Computed values

[r2SCAN+rVV10] β-Si3N4(0001) with 6.0 NH2 and 6.0 NH per nm², band of the Si-N stretch of NH2 bonded to Si (mixed with the motion of the slab's own bonds; one mode per cell) at the reacting site before the step N-H* + SiHCl3 → N-SiHCl2* + HCl, 1.5 nm² cell (remark: not checked against measurements): per-cell infrared absorption intensity for light polarized normal to the surface = 21 km/mol
[DFT (PBEsol)] amorphous SiO2 with 4.1 OH/nm², band of the C-C stretch of CH bonded to two C and Ru (mixed with the bend of CH bonded to two C and Ru; 3 modes per cell) at the reacting site before the step O-H* + O-Ru(EtCp)* → (O)2Ru* + EtCpH (earlier: Ru(EtCp)(dmpd) binds at O-H and loses dmpd as Hdmpd; dmpd = 2,4-dimethylpentadienyl), cell area 1.5 nm² (remark: not checked against measurements; one small patch, and a learned potential made the glass; rough, from few k-points): IIR per cell (in-plane, x + y) = 7.7 km/mol
[DFT (PBEsol)] hydroxylated (-111) surface of monoclinic HfO2 with 2.3 terminal OH/nm² and 2.3 bridging OH/nm², band of the antisymmetric Mo-F stretch of F bonded to Mo (one mode per cell) at the reacting site after the step O-H* + MoF6 → O-MoF5* + HF, cell area 1.3 nm² (remark: not checked against measurements; other bonds also changed, which the equation doesn't show; the product may have lower forms; rough, from few k-points): IIR per cell (in-plane, x + y) = 320 km/mol
[r2SCAN+rVV10] Si(110) surface with all other sites capped by H, band of the umbrella of SiH3 bonded to Si (one mode per cell) at the reacting site after the step SiH3CH3(g) → SiH3* + CH3* (at two bonded surface atoms (bare Si and bare Si)), cell area 1.3 nm² (remark: not checked against measurements; the product may have lower forms): per-cell infrared absorption intensity for light polarized normal to the surface = 95 km/mol
[r2SCAN+rVV10] clean Mo(110) surface, band of the rock of CH3 bonded to Mo and Si (the 2nd highest in wavenumber of 3 such; 2 modes per cell) at the reacting site before the step Cl* + SiMe3* → SiMe3Cl (earlier: SiMe3Cl dissociates at its bond to Cl), cell area 1.1 nm² (remark: not checked against measurements): per-cell infrared absorption intensity for light polarized normal to the surface = 0.6 km/mol